Computed values

According to LAK on r²SCAN geometries, an O atom (bonded to 1 In and 2 Ga; 3.51 Å from the defect) at an O vacancy with one H 2.6 Å away (charge -1; as H on metal; the missing O was bonded to 2 In and 1 Ga; the metals nearest to the vacant site are Ga at 1.6 Å, In at 1.9 Å, In at 2.0 Å, Ga at 3.6 Å and In at 3.7 Å) in amorphous In-Ga oxide (In:Ga = 1:1) (remark: such values missed their lab check; a learned potential made the glass; metals trap two of the electrons, and in HSE06 such forms are almost never as stable as charge +1) has a nuclear quadrupole coupling constant C_Q of ¹⁷O of 4.97 MHz.
According to LAK on r²SCAN geometries, an O atom (bonded to 3 In and 1 Zn; 3.24 Å from the defect) at interstitial H (charge -1; as a hydroxyl; nearest metals Ga at 2.4 Å, Ga at 2.5 Å, Zn at 2.5 Å, In at 2.7 Å and In at 2.7 Å) in amorphous phase of In-Ga-Zn-O with 3:2:1 cation stoichiometry (remark: such values missed their lab check; a learned potential made the glass; it may ionize in a larger cell; metals trap two of the electrons, and in HSE06 such forms are almost never as stable as charge +1) has a nuclear quadrupole coupling constant C_Q of ¹⁷O of 2.03 MHz.
At the LAK on r²SCAN geometries level, an O atom (bonded to 1 Ga and 2 Zn; 3.66 Å from the defect) at an O vacancy (charge +2; the missing O was bonded to 2 Ga and 1 Zn; nearest metals Ga at 1.8 Å, Zn at 2.5 Å, Ga at 2.6 Å, Ga at 2.7 Å and Ga at 3.4 Å) in amorphous gallium zinc oxide with an atomic Ga:Zn ratio of 1:1 (remark: such values missed their lab check; a learned potential made the glass; includes a lasting rearrangement of the glass) shows a nuclear quadrupole coupling constant C_Q of ¹⁷O of 4.64 MHz.
At the LAK on r²SCAN geometries level, an O atom (bonded to 3 Ga; 2.69 Å from the defect) at an O vacancy holding two H (charge +2; as one H on metal and a hydroxyl; the missing O was bonded to 2 Ga and 1 Zn; nearest metals Ga at 1.8 Å, Ga at 2.1 Å, Zn at 2.5 Å, Ga at 2.9 Å and Ga at 3.1 Å) in amorphous Ga-Zn oxide (Ga:Zn = 5:1) (remark: such values missed their lab check; a learned potential made the glass) shows a nuclear quadrupole coupling constant C_Q of ¹⁷O of 6.05 MHz.
At the HSE06 on r²SCAN geometries level, an O atom (bonded to 3 Ga; 2.72 Å from the defect) at interstitial H (charge -1; as H on metal; nearest metals Ga at 1.5 Å, Ga at 2.2 Å, Ga at 2.7 Å, Ga at 2.8 Å and Ga at 2.9 Å) in amorphous Ga2O3 (remark: such values missed their lab check; a learned potential made the glass; usually not the lowest form at this charge) shows a nuclear quadrupole coupling constant C_Q of ¹⁷O of 6.54 MHz.
According to LAK on r²SCAN geometries, an O atom (bonded to 3 Ga; 2.52 Å from the defect) at an O vacancy holding one H (charge +1; as H on metal; the missing O was bonded to 1 In and 2 Ga; nearest metals Ga at 2.0 Å, In at 2.1 Å, Ga at 2.2 Å, Ga at 3.1 Å and In at 3.6 Å) in amorphous phase of In-Ga-Zn-O with 1:4:1 cation stoichiometry (remark: such values missed their lab check; a learned potential made the glass) has a nuclear quadrupole coupling constant C_Q of ¹⁷O of 5.10 MHz.
According to DFT-r2SCAN, an O atom (bonded to 3 Ga; 3.22 Å from the defect) at interstitial H (charge -1; as a hydroxyl; nearest metals Ga at 2.3 Å, Zn at 2.5 Å, Ga at 2.7 Å, Zn at 2.8 Å and Ga at 2.9 Å) in amorphous gallium zinc oxide with an atomic Ga:Zn ratio of 2:1 (remark: such values missed their lab check; a learned potential made the glass; metals trap two of the electrons) has a nuclear quadrupole coupling constant C_Q of ¹⁷O of 5.47 MHz and a quadrupolar asymmetry of 0.40.
At the DFT-r2SCAN level, an O atom (bonded to 3 In and 1 Ga; 2.80 Å from the defect) at an O vacancy (charge +2; the missing O was bonded to 2 In and 2 Ga; nearest metals In at 2.0 Å, Ga at 2.3 Å, Ga at 2.4 Å, In at 2.5 Å and In at 3.5 Å) in amorphous In-Ga oxide (In:Ga = 1:2) (remark: such values missed their lab check; a learned potential made the glass) shows a nuclear quadrupole coupling constant C_Q of ¹⁷O of 2.29 MHz and a quadrupolar asymmetry of 0.50.
According to DFT-r2SCAN, an O atom (bonded to 3 In at 2.07 to 2.20 Å) in amorphous indium zinc oxide with an atomic In:Zn ratio of 5:1 (no defects, quench #6) (remark: such values missed their lab check; a learned potential made the glass) has a nuclear quadrupole coupling constant C_Q of ¹⁷O of 2.30 MHz and a quadrupolar asymmetry of 0.64.
According to LAK on r²SCAN geometries, an O atom (bonded to 4 Ga; 3.81 Å from the defect) at interstitial H (charge +1; as a hydroxyl; nearest metals Ga at 2.4 Å, Ga at 2.5 Å, Ga at 2.6 Å, Ga at 3.0 Å and Ga at 3.4 Å) in amorphous indium gallium oxide with an atomic In:Ga ratio of 1:5 (remark: such values missed their lab check; a learned potential made the glass) has a nuclear quadrupole coupling constant C_Q of ¹⁷O of 2.43 MHz.
At the LAK on r²SCAN geometries level, an O atom (bonded to 1 In and 2 Ga; 3.21 Å from the defect) at an O vacancy (charge +2; the missing O was bonded to 2 Ga and 1 Zn; nearest metals Ga at 2.0 Å, Zn at 2.1 Å, Zn at 2.7 Å, Ga at 3.2 Å and Ga at 3.2 Å) in amorphous phase of In-Ga-Zn-O with 2:3:1 cation stoichiometry (remark: such values missed their lab check; a learned potential made the glass; includes a lasting rearrangement of the glass) shows a nuclear quadrupole coupling constant C_Q of ¹⁷O of 5.41 MHz.